Relaxed structures from a DFT study of NiCl adsorbed on Ni/Si-terminated NiSi(111) precovered with 6.9 Cl per nm²

They can include metastable forms and reference structures, such as a clean host or a free molecule. Learned potentials proposed many of the starting structures, and made any amorphous part.

A slab (Cl9Ni43Si48), relaxed in rev-vdW-DF2 with the first 51 atoms held:
100
Lattice="12.2077 0 0 -3.6401 9.4845 0 0 0 25" pbc="T T F"
Si 10.925 0.632 6
Si 5.643 3.794 6
Si 0.36 6.955 6
Ni 10.224 2.833 6.214
Ni 4.942 5.995 6.214
Ni -0.341 9.156 6.214
Si 5.426 0.475 6.349
Si 0.144 3.637 6.349
Si 7.069 6.798 6.349
Si 1.746 1.488 6.425
Si 8.671 4.65 6.425
Si 3.389 7.811 6.425
Ni 3.874 2.291 6.56
Ni -1.409 5.453 6.56
Ni 5.516 8.614 6.56
Si 8.455 1.331 6.774
Si 3.172 4.492 6.774
Si -2.11 7.654 6.774
Ni 6.365 2.25 7.511
Ni 1.083 5.412 7.511
Ni 8.008 8.573 7.511
Ni -0.119 1.743 7.78
Ni 6.806 4.905 7.78
Ni 1.523 8.066 7.78
Si 9.998 2.662 8.517
Si 4.716 5.824 8.517
Si -0.567 8.985 8.517
Ni 2.372 1.702 8.731
Ni 9.297 4.863 8.731
Ni 4.015 8.025 8.731
Si 6.102 0.357 8.942
Si 4.499 2.505 8.866
Si 0.82 3.518 8.942
Si -0.783 5.667 8.866
Si 7.745 6.68 8.942
Si 6.142 8.828 8.866
Ni 8.229 1.16 9.077
Ni 2.947 4.321 9.077
Ni -2.336 7.483 9.077
Si 0.603 0.2 9.291
Si 7.528 3.361 9.291
Si 2.246 6.522 9.291
Ni 10.721 1.119 10.028
Ni 5.438 4.28 10.028
Ni 0.156 7.441 10.028
Ni 4.236 0.612 10.296
Ni -1.046 3.773 10.296
Ni 5.879 6.934 10.296
Si 2.147 1.531 11.033
Si 9.072 4.692 11.033
Si 3.789 7.854 11.033
Ni 1.422 3.755 11.215
Ni 6.698 0.58 11.308
Ni 8.339 6.907 11.264
Si 8.851 1.377 11.395
Si 5.153 2.404 11.36
Si 3.557 4.53 11.395
Si -0.164 5.563 11.419
Si -1.732 7.696 11.398
Si 6.821 8.724 11.382
Ni 2.015 6.329 11.526
Ni 0.401 0.051 11.605
Ni 7.323 3.214 11.601
Si -0.325 2.24 11.766
Si 6.612 5.393 11.763
Si 1.309 8.53 11.797
Ni 9.729 3.103 12.715
Ni 4.477 6.228 12.674
Ni -0.8 9.441 12.683
Ni 3.296 2.619 12.813
Ni 4.996 8.945 12.781
Ni -2.047 5.785 12.891
Ni 5.735 2.48 13.505
Si 1.314 3.491 13.565
Ni 0.473 5.643 13.554
Ni 7.394 8.808 13.56
Si 6.601 0.346 13.679
Ni -0.42 1.836 13.909
Ni 6.543 4.966 13.927
Si 2.533 6.364 13.868
Si 7.844 2.864 13.987
Si -1.036 7.474 14.033
Ni 1.155 8.225 14.006
Si -2.703 9.322 14.001
Si 4.289 4.269 14.066
Si 9.581 1.075 14.201
Si 8.456 6.823 14.201
Si 5.921 7.218 14.206
Si 4.196 1.01 14.261
Si -1.066 4.101 14.253
Ni 3.697 8.009 14.719
Cl 0.745 0.994 15.845
Cl 7.46 3.925 15.856
Cl 3.811 4.392 16.115
Cl -0.302 7.527 16.055
Cl 9.385 1.084 16.305
Cl 4.092 1.189 16.325
Cl -1.248 4.169 16.316
Cl 8.63 6.857 16.324
Cl 5.238 7.345 16.276

A slab (Cl9Ni43Si48), relaxed in rev-vdW-DF2 with the first 51 atoms held:
100
Lattice="12.2077 0 0 -3.6401 9.4845 0 0 0 25" pbc="T T F"
Si 10.925 0.632 6
Si 5.643 3.794 6
Si 0.36 6.955 6
Ni 10.224 2.833 6.214
Ni 4.942 5.995 6.214
Ni -0.341 9.156 6.214
Si 5.426 0.475 6.349
Si 0.144 3.637 6.349
Si 7.069 6.798 6.349
Si 1.746 1.488 6.425
Si 8.671 4.65 6.425
Si 3.389 7.811 6.425
Ni 3.874 2.291 6.56
Ni -1.409 5.453 6.56
Ni 5.516 8.614 6.56
Si 8.455 1.331 6.774
Si 3.172 4.492 6.774
Si -2.11 7.654 6.774
Ni 6.365 2.25 7.511
Ni 1.083 5.412 7.511
Ni 8.008 8.573 7.511
Ni -0.119 1.743 7.78
Ni 6.806 4.905 7.78
Ni 1.523 8.066 7.78
Si 9.998 2.662 8.517
Si 4.716 5.824 8.517
Si -0.567 8.985 8.517
Ni 2.372 1.702 8.731
Ni 9.297 4.863 8.731
Ni 4.015 8.025 8.731
Si 6.102 0.357 8.942
Si 4.499 2.505 8.866
Si 0.82 3.518 8.942
Si -0.783 5.667 8.866
Si 7.745 6.68 8.942
Si 6.142 8.828 8.866
Ni 8.229 1.16 9.077
Ni 2.947 4.321 9.077
Ni -2.336 7.483 9.077
Si 0.603 0.2 9.291
Si 7.528 3.361 9.291
Si 2.246 6.522 9.291
Ni 10.721 1.119 10.028
Ni 5.438 4.28 10.028
Ni 0.156 7.441 10.028
Ni 4.236 0.612 10.296
Ni -1.046 3.773 10.296
Ni 5.879 6.934 10.296
Si 2.147 1.531 11.033
Si 9.072 4.692 11.033
Si 3.789 7.854 11.033
Ni 6.721 0.604 11.225
Ni 1.451 3.758 11.202
Ni 8.354 6.92 11.251
Si 8.857 1.38 11.426
Si 5.152 2.401 11.407
Si 3.575 4.554 11.409
Si -0.105 5.557 11.393
Si -1.717 7.717 11.415
Si 6.802 8.725 11.43
Ni 0.394 0.06 11.609
Ni 7.318 3.197 11.565
Ni 2.032 6.374 11.579
Si -0.318 2.25 11.759
Si 6.576 5.386 11.768
Si 1.337 8.576 11.779
Ni -0.84 9.481 12.71
Ni 3.295 2.632 12.842
Ni 9.692 3.088 12.801
Ni -1.982 5.722 12.783
Ni 4.393 6.271 12.776
Ni 4.936 8.944 12.863
Si 1.306 3.54 13.539
Si 8.16 6.555 13.548
Si 6.573 0.341 13.566
Ni 5.752 2.504 13.58
Ni 0.445 5.68 13.588
Ni 7.435 8.791 13.607
Ni -0.462 1.898 13.91
Ni 6.396 5.043 13.928
Ni 1.133 8.219 13.945
Si 7.809 3.221 14.014
Si 2.516 6.326 14.012
Si -1.027 7.456 13.961
Si 0.956 0.053 14.069
Si 9.593 1.075 14.15
Si 4.226 4.253 14.167
Si 4.19 0.999 14.28
Si -1.082 4.134 14.28
Si 5.808 7.315 14.285
Ni -2.875 7.586 15.183
Cl 0.702 1.367 15.863
Cl 7.52 4.237 15.934
Cl 2.266 7.408 15.906
Cl 9.116 1.182 16.195
Cl 3.791 4.285 16.226
Cl 3.991 0.924 16.34
Cl -1.244 4.288 16.33
Cl 5.657 7.324 16.349
Cl -2.242 7.498 17.169

A slab (Cl9Ni43Si48), relaxed in rev-vdW-DF2 with the first 51 atoms held:
100
Lattice="12.2077 0 0 -3.6401 9.4845 0 0 0 25" pbc="T T F"
Si 10.925 0.632 6
Si 5.643 3.794 6
Si 0.36 6.955 6
Ni 10.224 2.833 6.214
Ni 4.942 5.995 6.214
Ni -0.341 9.156 6.214
Si 5.426 0.475 6.349
Si 0.144 3.637 6.349
Si 7.069 6.798 6.349
Si 1.746 1.488 6.425
Si 8.671 4.65 6.425
Si 3.389 7.811 6.425
Ni 3.874 2.291 6.56
Ni -1.409 5.453 6.56
Ni 5.516 8.614 6.56
Si 8.455 1.331 6.774
Si 3.172 4.492 6.774
Si -2.11 7.654 6.774
Ni 6.365 2.25 7.511
Ni 1.083 5.412 7.511
Ni 8.008 8.573 7.511
Ni -0.119 1.743 7.78
Ni 6.806 4.905 7.78
Ni 1.523 8.066 7.78
Si 9.998 2.662 8.517
Si 4.716 5.824 8.517
Si -0.567 8.985 8.517
Ni 2.372 1.702 8.731
Ni 9.297 4.863 8.731
Ni 4.015 8.025 8.731
Si 6.102 0.357 8.942
Si 4.499 2.505 8.866
Si 0.82 3.518 8.942
Si -0.783 5.667 8.866
Si 7.745 6.68 8.942
Si 6.142 8.828 8.866
Ni 8.229 1.16 9.077
Ni 2.947 4.321 9.077
Ni -2.336 7.483 9.077
Si 0.603 0.2 9.291
Si 7.528 3.361 9.291
Si 2.246 6.522 9.291
Ni 10.721 1.119 10.028
Ni 5.438 4.28 10.028
Ni 0.156 7.441 10.028
Ni 4.236 0.612 10.296
Ni -1.046 3.773 10.296
Ni 5.879 6.934 10.296
Si 2.147 1.531 11.033
Si 9.072 4.692 11.033
Si 3.789 7.854 11.033
Ni 1.436 3.749 11.181
Ni 6.698 0.581 11.281
Ni 8.367 6.922 11.273
Si 8.85 1.383 11.417
Si 5.155 2.395 11.39
Si 3.569 4.522 11.402
Si -0.122 5.557 11.412
Si -1.703 7.721 11.416
Si 6.801 8.729 11.428
Ni 2.031 6.317 11.515
Ni 0.394 0.056 11.628
Ni 7.32 3.201 11.569
Si -0.321 2.251 11.76
Si 6.599 5.384 11.76
Si 1.306 8.538 11.819
Ni 4.444 6.261 12.679
Ni -0.834 9.474 12.715
Ni 3.282 2.643 12.816
Ni 9.695 3.103 12.786
Ni -1.98 5.757 12.82
Ni 4.926 8.965 12.838
Ni 5.741 2.504 13.547
Si 1.292 3.53 13.526
Ni 0.502 5.705 13.568
Si 8.134 6.565 13.578
Ni 7.376 8.803 13.619
Si 6.562 0.309 13.667
Si 2.564 6.635 13.796
Ni -0.474 1.886 13.903
Ni 6.405 5.035 13.93
Si 0.931 0.001 14.047
Si 7.803 3.142 14.011
Ni 1.1 8.299 14.044
Si 4.231 4.285 14.08
Si -1.075 7.474 14.089
Si 9.554 1.097 14.179
Si 4.167 1.068 14.294
Si -1.062 4.15 14.27
Si 5.743 7.314 14.275
Ni 9.184 7.593 15.234
Cl 0.729 1.322 15.839
Cl 7.415 4.155 15.911
Cl 0.051 7.556 16.048
Cl 3.541 4.52 16.058
Cl 9.185 1.182 16.247
Cl 4.049 1.302 16.349
Cl -1.287 4.274 16.319
Cl 5.25 7.374 16.274
Cl 8.676 7.086 17.196

A slab (Cl8Ni42Si48), relaxed in rev-vdW-DF2 with the first 51 atoms held:
98
Lattice="12.2077 0 0 -3.6401 9.4845 0 0 0 25" pbc="T T F"
Si 10.925 0.632 6
Si 5.643 3.794 6
Si 0.36 6.955 6
Ni 10.224 2.833 6.214
Ni 4.942 5.995 6.214
Ni -0.341 9.156 6.214
Si 5.426 0.475 6.349
Si 0.144 3.637 6.349
Si 7.069 6.798 6.349
Si 1.746 1.488 6.425
Si 8.671 4.65 6.425
Si 3.389 7.811 6.425
Ni 3.874 2.291 6.56
Ni -1.409 5.453 6.56
Ni 5.516 8.614 6.56
Si 8.455 1.331 6.774
Si 3.172 4.492 6.774
Si -2.11 7.654 6.774
Ni 6.365 2.25 7.511
Ni 1.083 5.412 7.511
Ni 8.008 8.573 7.511
Ni -0.119 1.743 7.78
Ni 6.806 4.905 7.78
Ni 1.523 8.066 7.78
Si 9.998 2.662 8.517
Si 4.716 5.824 8.517
Si -0.567 8.985 8.517
Ni 2.372 1.702 8.731
Ni 9.297 4.863 8.731
Ni 4.015 8.025 8.731
Si 6.102 0.357 8.942
Si 4.499 2.505 8.866
Si 0.82 3.518 8.942
Si -0.783 5.667 8.866
Si 7.745 6.68 8.942
Si 6.142 8.828 8.866
Ni 8.229 1.16 9.077
Ni 2.947 4.321 9.077
Ni -2.336 7.483 9.077
Si 0.603 0.2 9.291
Si 7.528 3.361 9.291
Si 2.246 6.522 9.291
Ni 10.721 1.119 10.028
Ni 5.438 4.28 10.028
Ni 0.156 7.441 10.028
Ni 4.236 0.612 10.296
Ni -1.046 3.773 10.296
Ni 5.879 6.934 10.296
Si 2.147 1.531 11.033
Si 9.072 4.692 11.033
Si 3.789 7.854 11.033
Ni 6.723 0.601 11.229
Ni 1.444 3.755 11.219
Ni 8.361 6.926 11.233
Si 8.852 1.388 11.416
Si 5.152 2.4 11.405
Si 3.571 4.55 11.408
Si -0.113 5.557 11.412
Si -1.704 7.704 11.421
Si 6.799 8.728 11.394
Ni 0.396 0.058 11.614
Ni 7.311 3.204 11.575
Ni 2.031 6.379 11.591
Si -0.317 2.246 11.771
Si 6.599 5.4 11.767
Si 1.323 8.572 11.774
Ni -0.821 9.477 12.654
Ni 3.298 2.623 12.848
Ni 9.709 3.088 12.781
Ni -1.998 5.735 12.813
Ni 4.416 6.266 12.753
Ni 4.943 8.94 12.844
Si 6.587 0.333 13.569
Ni 5.748 2.487 13.578
Si 1.321 3.535 13.575
Ni 0.43 5.677 13.608
Si 8.198 6.594 13.564
Ni 7.403 8.781 13.556
Ni -0.399 1.829 13.924
Ni 6.416 5.017 13.915
Ni 1.147 8.189 13.93
Si 7.817 3.159 14.007
Si 2.527 6.25 13.999
Si -1.056 7.483 13.981
Si 9.596 1.085 14.124
Si -2.699 9.265 14.078
Si 4.234 4.248 14.177
Si 4.197 0.962 14.258
Si -1.062 4.096 14.271
Si 5.841 7.288 14.269
Cl 0.678 0.996 15.892
Cl 7.562 4.212 15.912
Cl 2.322 7.383 15.872
Cl 9.192 1.171 16.19
Cl 3.842 4.255 16.249
Cl 4.001 0.888 16.329
Cl -1.228 4.316 16.333
Cl 5.691 7.307 16.337
